When holes in SmCuPb (No. 186) is calculated with r2SCAN+SOC (remark: The undoped crystal's own electrons and holes change the coefficient by 10 μV/K or more up to 10²⁰ per cm³ at 300 K, up to 10²⁰ at 600 K and up to 10²¹ at 900 K, and the second set's often at heavier doping and lower temperature too. Those values, of which some even have their sign reversed, hang on the overlap, and on giving electrons and holes the same relaxation time. r2SCAN can close a real gap. In the DFT code and without spin-orbit coupling, HSE06 gives these bands no gap), the Seebeck coefficient at 900 K (doping 1e+18 per cm³) is -36 μV/K, the Seebeck coefficient at 900 K (doping 1e+19 per cm³) is -35 μV/K, the Seebeck coefficient at 900 K (doping 1e+20 per cm³) is -31 μV/K and the Seebeck coefficient at 900 K (doping 1e+21 per cm³) is 22 μV/K.